[PBE] wurtzite aluminum arsenide in No. 186, (0001) plane strained biaxially by +3%, remaining dimensions unchanged: lowest q = 0 optical phonon frequency ν_opt (minus sign if imaginary) = 73.36 1/cm
[EAM (force field)] CoFe₇ in No. 65: lowest q = 0 optical phonon frequency ν_opt (minus sign if imaginary) = 115.9 1/cm
[PBEsol] In₃AlPSb₃ in No. 160: lowest q = 0 optical phonon frequency ν_opt (minus sign if imaginary) = 39.09 1/cm
[r2SCAN] SnSi2Ge3 in I-4m2: lowest q = 0 optical phonon frequency ν_opt (minus sign if imaginary) = 64.94 1/cm
[rVV10] 2H-MoTe2 in P63/mmc: lowest q = 0 optical phonon frequency ν_opt (minus sign if imaginary) = 22.84 1/cm
[PBEsol] ZnAgPt₂ in No. 47, +2% equibiaxial strain in (100): lowest q = 0 optical phonon frequency ν_opt (minus sign if imaginary) = 69.10 1/cm
[PBEsol] yttrium orthoaluminate (YAlO₃) in No. 167, (0001) plane strained biaxially by +1.5%, remaining dimensions unchanged: lowest q = 0 optical phonon frequency ν_opt (minus sign if imaginary) = 36.19 1/cm
[SevenNet-l3i5+D3(BJ) (machine-learned potential)] wurtzite zinc oxide, (0001) plane strained biaxially by -2.4%, remaining dimensions unchanged: lowest q = 0 optical phonon frequency ν_opt (minus sign if imaginary) = 78.45 1/cm
[PET-OMat-S (machine-learned potential)] matlockite-type SrFCl in No. 129: lowest q = 0 optical phonon frequency ν_opt (minus sign if imaginary) = 99.30 1/cm
[SevenNet-0 (machine-learned potential)] Ru2CoNiPt4 in R-3m: lowest q = 0 optical phonon frequency ν_opt (minus sign if imaginary) = 46.89 1/cm
[LDA] SnPbAs₂ in No. 160: lowest q = 0 optical phonon frequency ν_opt (minus sign if imaginary) = 33.66 1/cm
[PET-OMat-S+D3(BJ) (machine-learned potential)] Al2AsSb in P3m1: lowest q = 0 optical phonon frequency ν_opt (minus sign if imaginary) = 52.75 1/cm
[PBEsol] Cd2SSe in P-6m2: lowest q = 0 optical phonon frequency ν_opt (minus sign if imaginary) = 59.73 1/cm
[PET-OMAD-S (machine-learned potential)] WC-type niobium nitride in No. 187: lowest q = 0 optical phonon frequency ν_opt (minus sign if imaginary) = 506.3 1/cm
[Stillinger-Weber (force field)] Zn₂Hg₂TeSe₃ in No. 42: lowest q = 0 optical phonon frequency ν_opt (minus sign if imaginary) = 71.78 1/cm
[GFN1-xTB (tight binding)] Ga₅CdP₄ in No. 160: lowest q = 0 optical phonon frequency ν_opt (minus sign if imaginary) = 17.97 1/cm
[LDA] HfSSe in No. 156, +1.5% equibiaxial strain in (0001): lowest q = 0 optical phonon frequency ν_opt (minus sign if imaginary) = 108.4 1/cm
[Stillinger-Weber (force field)] ZnCdSSe in No. 160, -0.5% equibiaxial strain in (0001): lowest q = 0 optical phonon frequency ν_opt (minus sign if imaginary) = 93.79 1/cm
[PBEsol] ordered Mg₀.₅Cd₀.₅Te in No. 160, lattice fixed to that of MgZnTe₂: lowest q = 0 optical phonon frequency ν_opt (minus sign if imaginary) = 13.18 1/cm
[PBEsol] PbCdAu₃ in No. 156: lowest q = 0 optical phonon frequency ν_opt (minus sign if imaginary) = 46.86 1/cm
[MACE-MPA-0 (machine-learned potential)] NbTaSrBa₃S₉ in No. 156: lowest q = 0 optical phonon frequency ν_opt (minus sign if imaginary) = -87.21 1/cm
[SevenNet-l3i5 (machine-learned potential)] HfZrGe2O8 in I-4m2: lowest q = 0 optical phonon frequency ν_opt (minus sign if imaginary) = 123.3 1/cm
[LDA] Mn2PtNi in Pmmm, +1% biaxial strain in the (001) plane (remark: doubtful): lowest q = 0 optical phonon frequency ν_opt (minus sign if imaginary) = 115.6 1/cm
[PBEsol] ordered Mg₀.₅Zn₀.₅O in No. 156, -4.5% equibiaxial strain in (0001): lowest q = 0 optical phonon frequency ν_opt (minus sign if imaginary) = 101.4 1/cm, mean electronic dielectric constant ε∞ = 3.757
[PBE] BaNCSCl in No. 11, -1.5% [010] uniaxial strain: lowest q = 0 optical phonon frequency ν_opt (minus sign if imaginary) = 54.69 1/cm, mean electronic dielectric constant ε∞ = 3.320, static refractive index n(0) averaged over directions = 1.822
[PBEsol] half-Heusler NiTiGe in No. 216: lowest q = 0 optical phonon frequency ν_opt (minus sign if imaginary) = 245.9 1/cm, mean electronic dielectric constant ε∞ = 21.69
[r2SCAN] Ruddlesden-Popper HfSr₂O₄: lowest q = 0 optical phonon frequency ν_opt (minus sign if imaginary) = 74.88 1/cm
[MACE-MPA-0+D3(BJ) (machine-learned potential)] SnPtS4 in P2/m, -2.25% biaxial strain in the (001) plane, other dimensions held: lowest q = 0 optical phonon frequency ν_opt (minus sign if imaginary) = 96.95 1/cm
[CHGNet 0.3.0 (machine-learned potential)] ordered ZnSe₀.₅Te₀.₅ in No. 160, +1% [0001] uniaxial strain: lowest q = 0 optical phonon frequency ν_opt (minus sign if imaginary) = 32.27 1/cm
[MACE-MPA-0 (machine-learned potential)] Ta₂LaLuO₈ in No. 3: lowest q = 0 optical phonon frequency ν_opt (minus sign if imaginary) = 16.62 1/cm
[AM05] cubic antiperovskite PbCa₃O, +2% [110] uniaxial strain: lowest q = 0 optical phonon frequency ν_opt (minus sign if imaginary) = 93.90 1/cm
[MACE-MPA-0 (machine-learned potential)] AlNaSTe in No. 25: lowest q = 0 optical phonon frequency ν_opt (minus sign if imaginary) = 44.57 1/cm